{"compound": "tin (Sn)", "space_group": "Cmmm, #65", "expt.": "Sn (gray, Fd-3m): formation enthalpy -0.5 kcal/mol (298 K)", "method": "r2SCAN", "formation energy per atom [eV atom⁻¹]": 0.05}
{"compound": "elpasolite-type Rb2NaAlF6", "method": "Slack's formula on r2SCAN's elastic constants", "lattice thermal conductivity at 300 K from the Slack model [W/m-K]": 4.4}